Simulation summary

formula; space group; case; method; remark; result; lab value
alpha′-Ag3In; Pm-3m; (111) surface, 9.6 Å film; LDA; doubtful; average DOS within approximately ±0.2 eV of the Fermi level 0.404 states/eV per atom; -
Hf2ZrCN2; #164; -; PBEsol; -; average DOS within approximately ±0.4 eV of the Fermi level 0.280 states/eV per atom; -
Sr3Zn6Sb5As; #157; -; PET-OMAD-S (machine-learned potential); -; bulk modulus B 48 GPa; -
GaAlO3; R32; Hg substituting for Al, 1 in 8; r²SCAN; -; "cell spin magnetic moment 1 Bohr magnetons; largest atomic spin magnetic moment 0.185 Bohr magnetons"; -
RbKZn2F6; #225; -; PET-MAD-S 1.6 (machine-learned potential); -; "transverse acoustic velocity v_T in polycrystalline form 2.957 km s⁻¹; θ_D from elastic constants 412.4 K"; -
WCoSi; #62; (100) slab, 6.0 Å film; PW91; -; average DOS within approximately ±0.2 eV of the Fermi level 0.715 states/eV per atom; -
rock-salt lead telluride; -; -; PBEsol; -; "computed widest band gap in the vicinity of the Fermi level 0.609 eV; computed E_LUMO − E_HOMO 0.609 eV"; band gap 0.31 eV (direct)
AlIn2P2As; #8; -; PET-MAD-S 1.6+D3(BJ) (machine-learned potential); -; E_f -0.44 eV atom⁻¹; -
scandium phosphide; #194; (11-20) slab, 5.5 Å film; PBE; doubtful: it includes the strain energy of another functional's geometry; surface formation energy 1.60 J/m2; -
WSSe; #164; sheet, 2 layers; vdW-DF-cx; -; CBM depth below vacuum 4.39 eV; -
NbMoB4; #191; neutral molybdenum vacancy defect, 24-atom cell; PBEsol; -; average DOS within approximately ±0.4 eV of the Fermi level 0.325 states/eV per atom; -
AlB2P3; #156; aluminum-site lead, 1 in 4; optB88-vdW; doubtful; "cell spin magnetic moment 0.282 Bohr magnetons; largest atomic spin magnetic moment 0.056 Bohr magnetons"; -
L12 MnNi3; Pm-3m; (111) surface, 4.0 Å film; PBEsol; -; "average DOS within approximately ±0.2 eV of the Fermi level 1.248 states/eV per atom; spin polarisation in the vicinity of the Fermi level -39.88 %; largest atomic spin magnetic moment 3.447 Bohr magnetons"; -
GaAl3PAs3; Pm; -; PBEsol; -; "lattice parameter along the a axis 6.514 Å; lattice constant b 3.966 Å; lattice constant c 6.861 Å"; -
Tl2TiF6; P-3m1; (11-20) surface, 11.8 Å film; r²SCAN; -; ionisation energy 7.98 eV; -
tantala; #65; (110) slab, 3.7 Å film; HSE06@PBE; -; CBM depth below vacuum 3.18 eV; Ta2O5 (phase not stated): electron affinity 3.2 eV